Simulation summary

HSE06 run on In0.5Ga0.5As grown pseudomorphically on InP(001), As atom (bonded to 2 Ga at 2.49 Å and 2 In at 2.62 Å; 9.6 Å into the In0.5Ga0.5As from the interface) in a stack (remark: one small model of the interface; the alloy is an ordered stand-in) finished: ground-state intrinsic atomic orbital (IAO) charge on the arsenic atom = -0.17 e
HSE06 run on Al2O3-covered, arsenic-terminated In0.5Ga0.5As(001), As atom (bonded to 2 Ga at 2.48 to 2.50 Å and 2 In at 2.62 to 2.63 Å; 9.7 Å into the In0.5Ga0.5As from the interface) in a stack (remark: one small model of the interface; the alloy is an ordered stand-in) finished: ground-state intrinsic atomic orbital (IAO) charge on the arsenic atom = -0.17 e